## L12 NbRu3 (Pm-3m, #221)
optB88-vdW results
density of states within about 0.4 eV of the Fermi level: 1.107 states/eV per atom

## hexagonal Zr2Co3Al (P6_3/mmc, #194), Pt at the Co position (PtCo), 16.7% Pt-doped
r²SCAN+SOC results
remark: doubtful: the average over energy may be far from the value at the Fermi level itself, and can even change the other way
density of states within about 0.4 eV of the Fermi level: 0.846 states/eV per atom

## hexagonal Sr4Mg3 (P6/mmm, #191)
HSE06 hybrid DFT results
density of states within about 0.4 eV of the Fermi level: 0.898 states/eV per atom

## TiSn2TaSe8 (C2/m), neutral Se vacancy (site 1 of 4), 24-atom cell
SCAN+rVV10 results
density of states within about 0.4 eV of the Fermi level: 0.358 states/eV per atom

## D019 MoIr3, Y at the Ir position (YIr), 1/18 substitution
DFT (PBEsol) results
density of states within about 0.4 eV of the Fermi level: 0.712 states/eV per atom

## fcc neptunium dihydride
DFT (PBEsol) results
remark: not the ground state
density of states within about 0.4 eV of the Fermi level: 1.511 states/eV per atom
spin polarisation near the Fermi level: 75.51 %
shear modulus (Hill average): 19.45 GPa
Young's modulus (Hill average): 53.89 GPa
elastic constant C11: 88.96 GPa
elastic constant C12: 73.32 GPa

## cubic TbRuGa3 (Pm-3m, #221)
optPBE-vdW results
density of states within about 0.4 eV of the Fermi level: 1.041 states/eV per atom
spin polarisation near the Fermi level: -61.81 %
largest spin moment on one atom: 5.724 μB

## tetragonal YNi3Si3 (I4/mmm, #139), neutral Ni vacancy (VNi) (5-fold site), 28-site supercell
HSE06 hybrid DFT results
density of states within about 0.4 eV of the Fermi level: 0.310 states/eV per atom

## L12 VCo3, Au at the vanadium position (Au_V), 1/8 substitution
r²SCAN+SOC results
density of states within about 0.4 eV of the Fermi level: 1.036 states/eV per atom

## trigonal TiPt2SSe5 (P3m1, #156), I at the S position (IS), 1/4 substitution
rVV10 results
density of states within about 0.4 eV of the Fermi level: 0.446 states/eV per atom

## tetragonal MgRh3In2 (P4/mmm, #123), Pb at the In position (PbIn), 1/8 substitution
OFR2 results
remark: doubtful: the average over energy may be far from the value at the Fermi level itself, and can even change the other way
density of states within about 0.4 eV of the Fermi level: 0.309 states/eV per atom

## tetragonal HfZr3CN3 (P4mm, #99), neutral C vacancy (VC), 32-site supercell
r²SCAN+SOC results
density of states within about 0.4 eV of the Fermi level: 0.299 states/eV per atom

## orthorhombic La2Zn2Al3 (Cmcm, #63)
DFT (PBEsol) results
density of states within about 0.4 eV of the Fermi level: 0.614 states/eV per atom

## triclinic Ta10CuPd (P-1, #2)
AM05 results
density of states within about 0.4 eV of the Fermi level: 0.833 states/eV per atom

## cubic BaSrPdAg (F-43m, #216), Ni at the Ag position (NiAg), 1/8 substitution
HSEsol results
density of states within about 0.4 eV of the Fermi level: 0.428 states/eV per atom

## Y2PtCu4Ga3 (P-4m2)
DFT (PBEsol) results
density of states within about 0.4 eV of the Fermi level: 0.538 states/eV per atom

## tetragonal Sr2Pd3AlSi4 (P-4m2, #115), neutral Si on the Pd site (SiPd) (5-fold site), 30-site supercell
DFT (PBEsol) results
density of states within about 0.4 eV of the Fermi level: 0.341 states/eV per atom

## Y6Au5Sn (Cmmm), neutral Y interstitial, 36-atom cell
HSE06 hybrid DFT results
density of states within about 0.4 eV of the Fermi level: 0.508 states/eV per atom

## tetragonal Pd5HgAs (P4/mmm, #123), Co at the Pd position (CoPd) (12-fold site), 1/20 substitution
r²SCAN+rVV10 results
density of states within about 0.4 eV of the Fermi level: 0.361 states/eV per atom
spin polarisation near the Fermi level: -6.61 %
net spin moment of the cell: 2.024 μB
largest spin moment on one atom: 2.065 μB

## tetragonal Sr2Zn7Al (P-4m2, #115), neutral Zn vacancy (VZn) (site 4 of 5), 30-site supercell
r²SCAN+rVV10 results
density of states within about 0.4 eV of the Fermi level: 0.457 states/eV per atom

## hexagonal WRh3 (P6_3/mmc, #194), Hf at the W position (HfW), 1/6 substitution
r2SCAN meta-GGA results
remark: doubtful: the average over energy may be far from the value at the Fermi level itself, and can even change the other way
density of states within about 0.4 eV of the Fermi level: 0.652 states/eV per atom

## triclinic Zr7P4 (P-1, #2), S at the P position (SP) (site 4 of 4), 1/16 substitution
WC results
density of states within about 0.4 eV of the Fermi level: 0.679 states/eV per atom

## tetragonal YSc2InN (P4/mmm, #123), neutral H at an interstitial site (H_i), 30-site supercell
DFT (PBEsol) results
density of states within about 0.4 eV of the Fermi level: 0.447 states/eV per atom

## tetragonal LaScZn2 (P4/mmm, #123), Ca at the La position (CaLa), 1/8 substitution
DFT (PBEsol) results
density of states within about 0.4 eV of the Fermi level: 0.894 states/eV per atom